DFT results

| compound | symmetry | functional | remark | bulk modulus B [GPa] |
|---|---|---|---|---|
| monoclinic CdCu2SSe3Si | No. 8 | PET-OMat-S (machine-learned potential) | - | 63 |
| cubic Ni2O4Sn | No. 227 | MACE-MPA-0 (machine-learned potential) | not the ground state | 173 |